Task: estimate the DFT (r2SCAN) result for Mn2Al3 (I4/mmm, No. 139).
Answer: density 4.46 g/cm³, energy above competing phases 35 meV/atom, cohesive energy 3.71 eV/atom and states at Fermi level 0.34 per eV per atom

Task: estimate the DFT (r2SCAN) result for PbO2 (Pm, No. 6).
Answer: density 8.27 g/cm³, energy above competing phases 78 meV/atom, cohesive energy 3.72 eV/atom and states at Fermi level 0.08 per eV per atom
Measurements on PbO2 (P42/mnm) find a cohesive energy of 3.34 eV per atom (heats of formation). Measurements on PbO2 (plattnerite, P42/mnm) find a density of 9.375 g/cm³ (given as specific gravity).

Q: What does DFT (r2SCAN) give for Ba4Nb9O16 (I4/mmm, No. 139)?
A: The density is 6.77 g/cm³, the energy above competing phases is 27 meV/atom, the cohesive energy is 6.61 eV/atom and the states at Fermi level is 0.17 per eV per atom.

Q: What does DFT (r2SCAN) give for LiRh2O4 (P2/m, No. 10)?
A: The density is 6.05 g/cm³, the energy above competing phases is 79 meV/atom, the cohesive energy is 4.56 eV/atom and the states at Fermi level is 0.22 per eV per atom.

Task: estimate the OFR2 result for Tc2Fe (I4/mmm, No. 139).
Answer: density 10.46 g/cm³ and states at Fermi level 0.90 per eV per atom

Task: estimate the r2SCAN+rVV10 result for Cd9Te7Se2 (F222, No. 22).
Answer: density 5.74 g/cm³, energy above competing phases 8 meV/atom and cohesive energy 2.49 eV/atom

Task: estimate the DFT (PBEsol) result for K2Pt3Bi3 (P63/mcm).
Answer: density 7.72 g/cm³ and states at Fermi level 1.26 per eV per atom

Task: estimate the DFT (r2SCAN) result for LiGdZn14Ge16As24P8 (P1, No. 1).
Answer: density 5.04 g/cm³, energy above competing phases 41 meV/atom and cohesive energy 3.13 eV/atom

Task: estimate the DFT (r2SCAN) result for ZnInAlSnN4 (Pc, No. 7).
Answer: density 6.06 g/cm³, energy above competing phases 7 meV/atom and cohesive energy 4.21 eV/atom

Q: What does r2SCAN+U give for NiPtO3 (P-1, No. 2)?
A: The density is 9.80 g/cm³ and the energy above competing phases is 29 meV/atom.

Task: estimate the hybrid DFT (HSE06) result for Ca6La5InGa18O6S36 (P1, No. 1).
Answer: density 3.75 g/cm³

Task: estimate the hybrid DFT (HSE06) result for Bi12NiGa11O48 (Cmmm, No. 65).
Answer: density 8.15 g/cm³

Task: estimate the DFT (r2SCAN) result for Pr2AlO3N (I4mm).
Answer: density 6.97 g/cm³ and energy above competing phases 15 meV/atom

Q: What does DFT (r2SCAN) give for Li2MoO4 (R-3, No. 148)?
A: The density is 3.07 g/cm³, the energy above competing phases is -61 meV/atom and the cohesive energy is 5.20 eV/atom.
Measurements on Li2MoO4 (R-3) find a density of 3.03 g/cm³ (single crystal).

Task: estimate the r2SCAN+U+rVV10 result for TaVO5 (Pnma, No. 62).
Answer: density 4.53 g/cm³ and energy above competing phases -10 meV/atom

Q: What does optB88-vdW give for Sn2TeSe (Pmc2_1, No. 26)?
A: The density is 5.96 g/cm³ and the energy above competing phases is 29 meV/atom.